Calculated properties

Calculations on the reaction O-[C5H13O2Si]* + MoOCl4 → O-MoCl4(O[C5H13O2Si])* at a full inhibitor layer of trimethoxy(propyl)silane (bound by Si(nPr)(OMe)3 + H* → SiC5H13O2* + CH4O; 2.8 per nm²), less one molecule per cell, on amorphous SiO₂ surface bearing 4.1 OH groups per nm² (1.45 nm² cell) with r2SCAN+rVV10 (remark: an unconfirmed saddle; one patch of a glass that a learned potential made; the slab has a lower form) yield a Bader charge of the reacting Si atom at the transition state of 3.18 e and a Bader charge of the reacting Mo atom at the transition state of 2.41 e.